Within DFT-HSE06, LiSrRhH6 (space group F-43m) is found to have a calculated band gap of 4.28 eV.

Within DFT-r2SCAN, Ti5HfN5 (space group C2/m) is found to have an elastic constant (C11) of 430 GPa, an elastic constant (C12) of 164 GPa, an elastic constant (C13) of 131 GPa, an elastic constant (C22) of 456 GPa, an elastic constant (C23) of 153 GPa and an elastic constant (C33) of 450 GPa.

W5V4Nb2 (space group P-1) was studied in DFT-r2SCAN, where its calculated band gap with spin-orbit coupling equals 0.00 eV.

Within DFT-r2SCAN, MnRu3Ga2 (space group Cmmm) is found to have a states at the Fermi level of 0.46 per eV per atom.

Within r²SCAN+rVV10, Bi2Ba6ON (space group Fm-3m) is found to have an interband ε2 (3 eV) of 9.6 and an interband ε2 (5 eV) of 4.2.

Within DFT-r2SCAN, tantalum monohydride (space group Cccm) is found to have an electrons per atom (filled shells, Ta 5d) of 4.1, a band centre from the Fermi level (filled shells, Ta 5d) of -3.05 eV, an electrons per atom (filled shells, H 1s) of 1.0 and a band centre from the Fermi level (filled shells, H 1s) of -8.12 eV.

Within r²SCAN+U+rVV10, MnRbAsCl6 (space group P312) is found to have an energy of formation of -1.38 eV per atom.

Within DFT-r2SCAN, PtPd6Ba2Sb (space group C2/m) is found to have a mean interband ε2 from 800 to 2500 nm of 29.